Simulation summary

[DFT-r2SCAN] 4H-silicon carbide, S_{Si} center, 4H phase, q = -2, Si lattice site with 4 Si–C distances of 1.88–1.89 Å (remark: such values missed their lab check): C 1s binding energy shift from the defect-free crystal in the initial-state approximation, for one atom 1.9 Å from the defect centre (lower value of 2 site types at this distance) = -0.16 eV, initial-state ΔEB(C 1s) w.r.t. perfect crystal (one atom at r = 1.9 Å from defect center, higher-valued of 2 site types at this r) = -0.08 eV, C 1s EB(defective) − EB(pristine) in the initial-state picture for an atom 2.3 Å from the defect centre = -1.97 eV, Si 2p EB(defective) − EB(pristine) in the initial-state picture for an atom 2.6 Å from the defect centre = -0.65 eV, Si 2p binding energy shift from the defect-free crystal in the initial-state approximation, for one atom 2.7 Å from the defect centre (lower value of 2 site types at this distance) = -1.01 eV, initial-state ΔEB(Si 2p) w.r.t. perfect crystal (one atom at r = 2.7 Å from defect center, higher-valued of 2 site types at this r) = -0.67 eV